CdHg$_3$S$_2$Te$_2$ (Amm2), Hg$_{Cd}$[0], 32-atom cell
functional: DFT (PBEsol)
calculated ε(lowest unoccupied) − ε(highest occupied): 0.000 eV

MoN$_4$W$_3$ (Pmn2$_1$), B$_{i}$[0], 32-atom cell
functional: r2SCAN meta-GGA
maximum change in position of a host atom: 1.743 Å